Computed values

We ran RPBE on Cu diffusion along the Σ5 (310)[001] symmetric tilt grain boundary in fcc Al (remark: the same calculation in r2SCAN missed its lab check) and found that its energy barrier for migration along [001] of the pair formed by Cu on an Al site and an Al vacancy is 0.61 eV, its energy barrier for migration along [1-30] of the pair formed by Cu on an Al site and an Al vacancy is 0.74 eV, its migration energy of the Cu interstitial or interstitialcy along [001] is 0.54 eV and its migration energy of the Cu interstitial or interstitialcy along [1-30] is 1.12 eV.